| formula | symmetry | system | method | remark | energy of substitution [eV] |
|---|---|---|---|---|---|
| Ni3V2O8 | Cmce | Bi substituting for Ni (site 1 of 2), 1 in 6 | r²SCAN | - | 2.15 |
| Cs2PbCrCl6 | I4/m | Bi substituting for Pb, 1 in 4 | AM05 | doubtful: it includes the strain energy of another functional's geometry | 1.20 |
| Ti5Mo3N4 | Pmm2, no. 25 | substitutional W impurity at the Mo site (site 1 of 3), 1 out of 6 | r²SCAN | - | 0.28 |
| cubic hafnium pyrovanadate | Pa-3, no. 205 | substitutional Ge impurity at the O site (next to 2 V), 1 out of 28 | PBEsol | - | 6.99 |
| MgNi2AsO6 | R3, no. 146 | substitutional Si impurity at the As site, 1 out of 4 | PBEsol | - | -4.05 |
| Pt5Al3 | Pbam, no. 55 | substitutional As impurity at the Al site (next to 2 Al and 10 Pt), 1 out of 12 | r2SCAN+rVV10 | - | 3.03 |
| MnCo2InN | P2/m, no. 10 | substitutional Bi impurity at the In site, 1 out of 6 | HSE06 | not the ground state; doubtful: it includes the strain energy of another functional's geometry | 1.05 |
| Li2AlBS4 | I-4, no. 82 | substitutional Si impurity at the B site, 1 out of 8 | HSE06 | - | 1.57 |
| LaCu4Ga | F-43m | Zn substituting for Cu, 1 in 16 | HSE06 | doubtful: it includes the strain energy of another functional's geometry | 0.35 |
| SrGaSi | I4_1md, no. 109 | substitutional Y impurity at the Sr site, 1 out of 10 | PET-OMat-S (machine-learned potential) | - | -0.53 |
| Zn2Mo3O8 | P6_3mc, no. 186 | substitutional W impurity at the Mo site, 1 out of 6 | PBEsol | doubtful: this method may have relaxed the cell to another structure than the given one | 0.01 |
| Pd5AuAs | P4/mmm, no. 123 | substitutional Zn impurity at the Pd site (11-fold site), 1 out of 20 | HSE06 | - | -0.28 |